compound  symmetry  system  functional  remark  result
electron-impact ion-pair formation of O⁺ and Cl⁻ from gas-phase ClO  -  -  CCSD(T)//ωB97X-D3(BJ)  not checked against measurements  thermochemical threshold energy at 0 K 12.59 eV
bare Cu(111)  -  reaction Hf(OtBu)4 → C16H35HfO4* + H* (by C-H scission; Hf(OtBu)4 = tetrakis(tert-butoxo)hafnium) at a full inhibitor layer of butanethiol (bound by BuSH → C4H9S* + ½ H2; 6.1 per nm²), less one molecule per cell,, 1.48 nm² cell  rev-vdW-DF2//r2SCAN+rVV10  not checked against measurements; a surface atom is drawn up, over an unknown barrier  reaction energy (from the separated reactants to the adsorbed products) 1.31 eV
gaseous MnI  -  name: manganese monoiodide  PBE0-D3(BJ)//ωB97X-D3(BJ)  not checked against measurements  vertical ionization energy 7.63 eV; adiabatic ionization energy 7.56 eV; adiabatic electron affinity 1.37 eV
vacant O site near the interface of orthorhombic-phase Hf0.5Zr0.5O2(100) on amorphous SiO2  -  5.7 Å into the orthorhombic Hf0.5Zr0.5O2 from interface 2, at a site bonded to 2 Hf + 1 Zr  HSE06  one site in one model; a metastable level; the defect moves or rebonds away from this site; a nearby site is lower; a lower state of another sort isn't counted; this method missed its lab check; includes rebonding  vertical level above valence band of orthorhombic Hf0.5Zr0.5O2 (charge +2 to +1) 5.34 eV; vertical level above valence band of orthorhombic Hf0.5Zr0.5O2 (charge +1 to +2) 2.46 eV; mass-weighted displacement ΔQ between the charge states (+2/+1) 11.5 amu^½ Å
(100) surface of TiN, initially bare, with 1.4 chlorine atoms added per square nanometer  -  recoil ejection of Cl from the surface, kick along the outward normal to the Cl atom, which has 1 Cl-Ti bond to the surface and is outermost, 0.71 nm² cell at 0 K  RPBE on r2SCAN geometries  not checked against measurements  frozen-atom removal energy (to take neutral Cl far away with every atom frozen) 4.12 eV
dissociative electron capture by gaseous TaH2Cl3 to give TaH2Cl2⁻ and atomic chlorine  -  -  r2SCAN-D4//ωB97X-D3(BJ)  not checked against measurements  thermochemical threshold energy at 0 K 2.97 eV
wurtzite GaN  P63mc  silver at an interstitial site (Ag_i), net spin 1 μB at charge +2 and 0 μB at charge +1  DD-r2SCAN  such values missed their lab check  emission width at 0 K (electron capture at charge +2) 0.36 eV
gas-phase reaction BH2Ph → BH + C6H6  -  -  PBE0-D3(BJ)  not checked against measurements  reaction enthalpy at 298 K 401.7 kJ/mol; reaction entropy at 298 K and 1 bar 127 J/(mol K)
normal-density amorphous SiO2 generated by bond switching  -  one NH3 molecule, at one cell's lowest site, centred 2.31 Å from the nearest atom of the undisturbed glass, closest contact N to Si 2.05 Å  PBE0-D3(BJ) on r2SCAN+rVV10 geometries  not checked against measurements; the glass is a bond-switching model  solution energy (from the free gas, negative if bound) -0.59 eV
one N atom replacing one O atom in amorphous In-Ga-Zn oxide (In:Ga:Zn atomic ratio 5:1:6)  -  at an O site originally bonded to Ga at 1.84 Å, In at 2.06 Å, In at 2.16 Å  HSE06  a learned potential made the glass; not checked against measurements, and a related check on crystals missed; one site in one model  transition level above valence band (+1/-1) 1.32 eV
bare W(110) surface  -  Br atom (bonded to 3 W of the surface) of reacted HBr (split into Br (on W) and H (on W)), coverage 0.88 per nm²  r2SCAN on r2SCAN+rVV10 geometries  other products may be lower  Bader charge of Br (ground state) -0.53 e; Bader charge of Br (with the core hole, counting its charge) -0.06 e; adsorbate's gain of Bader electrons with the core hole (which overstates the charge transfer) 0.54
tetragonal TiBaO3  P4mm  substitutional arsenic on the oxygen site (AsO), on the 1b site with 2 Ti neighbours at a mean 2.05 Å, with the pure elements as reservoirs  rev-vdW-DF2 with HSE06 band edges  the perfect host is probably unstable at 0 K; not checked against measurements  formation energy with Fermi level in mid gap 6.40 eV; most stable charge with Fermi level in mid gap 3 e